Calculated properties

We ran DFT-r2SCAN on the (001) surface plane of Sr2Au4GaSi3 (P-4m2, #115) (half a layer of Au termination above Sr) and found that its work function φ is 3.4 eV.
When the (110) surface plane of Co21Ga2B6 (Fm-3m, #225) (5 Co termination above 2 B) is calculated with DFT-r2SCAN, the work function φ is 4.8 eV.